formula; space group; functional; result
As₈Cs₈NaYZr₃; P222; r2SCAN; "D_calc 4.13 g/cm3; decomposition energy ΔEd (compound minus competing phases) 43 meV per atom; crystal binding energy relative to isolated atoms 3.29 eV atom⁻¹"
Sr2BiO4; Pbam; r2SCAN; "width of the transparency window above the lowest plasmon 1.16 eV; width of the hyperbolic energy window 0.47 eV; chroma C* 6; CIELAB lightness 48; a* (redness/greenness) -5; b* (yellowness/blueness) -2"